Formula, Space group, Case, Method, Remark, ΔE_sub [eV]
Ga3 Ge2 O14 Sr3 Ta1, P321, "Pb at the Ga position, sublattice concentration 1/6", hybrid DFT (HSE06), doubtful: it includes the strain energy of another functional's geometry, 4.27
In1 Te1 Zr1, P4/nmm, "P at the Te position, sublattice concentration 1/8", DFT (LDA), doubtful: it includes the strain energy of another functional's geometry, 0.42
orthorhombic FeSi2, -, "Cr at the Fe position (site 2 of 2), sublattice concentration 1/8", DFT (PBEsol), -, 1.50
Pd6 S1, P-31c, "Pt at the Pd position, sublattice concentration 1/36", PET-OMat-S (machine-learned potential), -, 0.17
4H-Ge, P63/mmc, "substitutional Te atom (site 2 of 2), sublattice concentration 1/72", MACE-MPA-0 (machine-learned potential), -, 0.86
Sc1 Se2 Y1, R-3m, "Cl at the Se position, sublattice concentration 1/14", r2SCAN+D3(BJ)-ATM, doubtful, 1.06
Ca3Mg7Zn2, R-3m, "Ag substituting for Zn, 1 in 8", r2SCAN+SOC, doubtful: it includes the strain energy of another functional's geometry, -0.16
C2 Ge5 Si9, Pm, "In at the Si position (site 4 of 9), sublattice concentration 1/18", SG4, -, 1.22
orthorhombic ZnSiN2, Pna21, "Bi substituting for Zn, 1 in 8", GAM, doubtful: it includes the strain energy of another functional's geometry, 5.10
Ag5 Pd2, C2/m, "Cu at the Ag position (site 1 of 3), sublattice concentration 1/20", hybrid DFT (HSE06), doubtful: it includes the strain energy of another functional's geometry, 0.17
B4 Mg1, Pnma, "Sc at the Mg position, sublattice concentration 1/8", hybrid DFT (HSE06), doubtful: it includes the strain energy of another functional's geometry, -0.71
B2 Nb1, P-3m1, "W at the Nb position, sublattice concentration 1/18", hybrid DFT (HSE06), -, 2.24